Within optB88-vdW//rev-vdW-DF2, chd adsorbed on Ir(111) (chd: 1,3-cyclohexadiene) (remark: the same calculation in rev-vdW-DF2 missed its lab check) is found to have a surface binding energy of the adsorbate, Eb (negative if bound) of -2.38 eV and a formation energy w.r.t. CH4(g) + H2(g) of 4.12 eV. Within LAK on r2SCAN geometries, a Ga atom (bonded to 4 O; 3.15 Å from the defect) at interstitial H (charge +1; as a hydroxyl; nearest metals Zn at 2.5 Å, Zn at 2.5 Å, In at 2.6 Å, Zn at 2.7 Å and Ga at 3.1 Å) in amorphous InGaZnO4 (remark: such values missed their lab check; a learned potential made the glass; includes a lasting rearrangement of the glass) is found to have a ⁷¹Ga quadrupolar coupling constant C_Q of 18.2 MHz. Within HISS, amorphous indium gallium oxide (3:1 In:Ga) with one O replaced by N (at an O site originally bonded to Ga at 1.93 Å, In at 2.14 Å, In at 2.16 Å, In at 2.27 Å) (remark: a learned potential made the glass; not checked against measurements, and a related check on crystals missed; a single hole may be bound too weakly; one site in one model) is found to have a defect correlation energy U_eff of -0.92 eV. Within RPBE + Boltzmann transport, Zr2Al [I4/mcm, No. 140] (remark: the same calculation in r2SCAN missed its lab check; the mean free path is too short for Boltzmann transport to be reliable) is found to have an a-axis phonon-limited resistivity at 295 K of 60.4 μΩ cm, a ρph along the c axis at 295 K of 35.9 μΩ cm and an orientationally averaged phonon-limited resistivity at 295 K of 49.2 μΩ cm. CaNi2Ge2 [I4/mmm, No. 139] (r2SCAN structure) was studied in r2SCAN+SOC, where its ballistic conductance per unit area across the (001) plane equals 0.627 ×10¹⁵ S/m², its ballistic conductance per unit area across the (100) plane equals 0.794 ×10¹⁵ S/m², its ballistic conductance per unit area across the (110) plane equals 0.771 ×10¹⁵ S/m², its ballistic conductance per unit area across the (101) plane equals 0.797 ×10¹⁵ S/m² and its ballistic conductance per unit area across the (111) plane equals 0.782 ×10¹⁵ S/m². Within HSE06//r2SCAN+rVV10, the removal of one surface atom as H2O(g) on HCl/wz-ZnO(10-10) adsorption system (1.5 molecules nm⁻², initially bare surface) (1.34 nm² cell) (remark: not checked against measurements; an upper bound) is found to have a ΔE_removal at the most favorable site found, with any ligands drawn from the surface of 2.07 eV. The reaction PH3(g) → PH2* + H* (dissociative adsorption; PH2 goes to the Ga atom and H to the As atom) at two bonded surface atoms (bare Ga and bare As) on clean GaAs(110) (1.35 nm² cell) was studied in transition-state theory on HSE06-D3(BJ)//r2SCAN+rVV10 (remark: r2SCAN+rVV10 missed its lab check on barriers), where its log10 of the rate in s⁻¹ per unoccupied site for gas-phase reactant at 1 Torr crossing the barrier at 400 °C equals -1.2, its log10 of the rate in s⁻¹ per unoccupied site for gas-phase reactant at 1 Torr crossing the barrier at 550 °C equals -0.5, its log10 of the rate in s⁻¹ per unoccupied site for gas-phase reactant at 1 Torr crossing the barrier at 700 °C equals 0.1, its log10 of the rate coefficient in s⁻¹ for crossing the barrier out of the adsorbed state at 400 °C equals 2.3, its log10 of the rate coefficient in s⁻¹ for crossing the barrier out of the adsorbed state at 550 °C equals 4.2 and its log10 of the rate coefficient in s⁻¹ for crossing the barrier out of the adsorbed state at 700 °C equals 5.5. MoO2Cl2 adsorbed on a full inhibitor layer of butanethiol (bound by BuSH + OH* → C4H9S* + H2O; 2.7 per nm²), less one molecule per cell, on a-TiO2 with an OH site density of 4.1 sites/nm² (1.46 nm² cell, gas at 10 Pa) was studied in transition-state theory on HSE06-D3(BJ)//r2SCAN+rVV10 (remark: not checked against measurements; one patch of a glass that a learned potential made; with estimated vibrations), where its log10(equilibrium coverage) of the molecularly adsorbed species at 400 °C, as a fraction of sites and with reactions neglected equals -2.7. Within rev-vdW-DF2//r2SCAN+rVV10, an inhibitor layer of 1,2-ethanedithiol (bound by ethanedithiol + OH* → C2H5S2* + H2O) on a-Al2O3 with an OH site density of 7.2 sites/nm² (1.11 nm² cell) (remark: r2SCAN+rVV10 missed its lab check on layers' densities and losses; one patch of a glass that a learned potential made; the full layer is unfavourable at 200 °C and 100 Pa; the slab has a lower form) is found to have a maximum coverage before sites run out or added molecules gain over 0.5 eV less than the first of 2.7 molecules per nm². The reaction SiH2Cl2(g) → SiHCl2* + H* (dissociative adsorption) at the two atoms of one dimer (bare Si and bare Si) on adsorbate-free Si(001)-(2×1) strained biaxially by −3.0% in the surface plane (2.22 nm² cell) was studied in r2SCAN+rVV10, where its R(Si-Si) in the transition-state geometry, new bond equals 2.79 Å, its d(H–Si) at the TS (bond formed) equals 1.65 Å, its R(Si-H) in the transition-state geometry, bond broken equals 1.64 Å and its minimum possible magnitude of the imaginary frequency at the saddle point equals 77 1/cm. Within rev-vdW-DF2, vacant Cl site in freestanding monolayer BiOCl (remark: such values missed their lab check) is found to have a (1-/2-) thermodynamic transition level above the valence band edge of 3.47 eV, a (1-/2-) thermodynamic transition level below the conduction band edge of -0.71 eV, a CTL (-1/-2) w.r.t. vacuum of -4.19 eV, a (1+/1-) thermodynamic transition level above the valence band edge of 2.76 eV, a (1+/1-) thermodynamic transition level below the conduction band edge of -0.01 eV and a CTL (+1/-1) w.r.t. vacuum of -4.90 eV. the gas-phase dissociative ionization e⁻ + SnCl3(dmae) → SnCl2(dmae) + Cl⁺ + 2 e⁻ (dmae: 2-dimethylaminoethoxo) was studied in r2SCAN-D4//ωB97X-D3(BJ) (remark: not checked against measurements), where its Eth (thermochemical, 0 K) equals 16.56 eV. Within r2SCAN+rVV10, the reaction O-H* + Ru(tmm)(CO)3 → O-Ru(CO)3(tmm·H)* (Ru(tmm)(CO)3 = tricarbonyl(trimethylenemethane)ruthenium) at a full inhibitor layer of (dimethylamino)trimethylsilane (bound by SiMe3(NMe2) + H* → SiC3H9* + C2H7N; 2.5 per nm²), less one molecule per cell, on a-HfO2 with an OH site density of 6.7 sites/nm² (1.19 nm² cell) (remark: one patch of a glass that a learned potential made) is found to have a reacting H-C distance at the transition state of 1.23 Å, a reacting Ru-O distance at the transition state of 3.10 Å, a reacting O-H distance at the transition state of 1.54 Å and a reacting Ru-C distance at the transition state of 2.55 Å. A H-for-N substitution in AlN (charge -2, H relaxed off the site, like an interstitial beside a vacancy) was studied in r2SCAN (remark: its structure depends on the supercell's size), where its closest H···Al contact distance among Al atoms adjacent to H or to its site before relaxation equals 1.73 Å, its stretching constant k(H–Al) for the nearest Al among atoms neighboring H or its starting site equals 4.0 eV/Å², its interatomic distance from H to its 2nd nearest Al among the neighbours of H and of its original site equals 1.80 Å, its H–Al bond-stretching force constant k (2nd closest Al among the neighbours of H and of its original site) equals 2.1 eV/Å², its 3rd shortest H–Al distance, counting neighbors of H and of its unrelaxed position equals 1.92 Å and its radial force constant for the 3rd shortest H–Al contact (counting Al atoms neighbouring H or its unrelaxed site) equals 0.5 eV/Å². Within r2SCAN, the amorphous phase of Ta4N (without spin) (remark: not checked against measurements; a learned potential made the glass; rough, from one cell) is found to have a bulk modulus of 220 GPa. Within transition-state theory on HSE06-D3(BJ)//r2SCAN+rVV10, MoO2Cl2 adsorbed on a full inhibitor layer of benzotriazole (bound by benzotriazole + NH2* → C6H4N3* + NH3; 3.4 per nm²) on amorphous Si3N4 with surface densities of 4.3 NH2 and 4.3 NH per nm² (1.16 nm² cell) (remark: not checked against measurements; one patch of a glass that a learned potential made; the slab has a lower form; with estimated vibrations) is found to have an activation energy for molecular desorption from the Arrhenius equation at 400 °C of 0.95 eV, a log10 of the first-order rate constant for molecular desorption in s⁻¹ at 250 °C of 8.5, a log10 of the first-order rate constant for molecular desorption in s⁻¹ at 400 °C of 10.5 and a log10 of the first-order rate constant for molecular desorption in s⁻¹ at 550 °C of 11.8.